| crystal | symmetry | case | functional | result |
|---|---|---|---|---|
| orthorhombic Y₅Si₃N₉ | Cmce | - | r2SCAN with the gap of HSE06, with independent particles | largest principal refractive index at 633 nm 2.55 |
| hexagonal Hf₅Ge₃ | P6₃/mcm | - | DFT (r2SCAN) | formation energy per atom -0.74 eV atom⁻¹ |
| MgZrO3 | R-3 | gap: G0W0 | G0W0 from r2SCAN | calculated Eg^dir (G0W0, no excitonic effects) 7.02 eV |
| triclinic CeHf₃O₈ | P1 | - | DFT (r2SCAN) | r2SCAN phonon thermal conductivity κph in the direction of best heat conduction at room temperature 5.55 W/(m·K) |
| Ti4CN | Imma | - | DFT (r2SCAN) | formation energy per atom -1.08 eV atom⁻¹ |
| MgGeP2 | I-42d | - | r2SCAN+rVV10 | lattice thermal conductivity along the most conductive direction at room temperature (BTE, r2SCAN) 24.81 W/(m·K) |
| orthorhombic Er₆Ga₂Al | Pnma | wavelength: 633, thickness: 10 | r2SCAN+rVV10 | smallest principal plasma frequency ħω_p 1.86 eV; intermediate-to-maximum principal plasma frequency ratio 0.80; reflectivity at 633 nm 54 %; localised surface plasmon Q factor (−ε1/ε2) for 633 nm light 0.04; CIELAB lightness 78; CIELAB red–green component -1 |
| tetragonal Zr₂SiSb₃ | P-4m2 | - | the bands' velocities (r2SCAN, with PBEsol's spin-orbit correction) | Drude plasma frequency from r2SCAN, SOC-corrected where applicable 3.20 eV |